First-principles data

isolated slab with 5 metal-atom layers built from bulk non-polar Pbcn HfO2 in the (111) orientation, reference cell for hkl: 4.9 × 5.7 × 5.2 Å, O → NH substitutions per face: 2 per 48 Å² | r²SCAN+rVV10 (remark: not checked against measurements; it may have no barrier to the lower form; sensitive to the arrangement of H; only metastable) | average bond length of 3-fold coordinated O at the surface with the higher vacuum level 2.12 Å | average Bader charge of O bonded to 3 cations at the surface with the higher vacuum level -1.35 e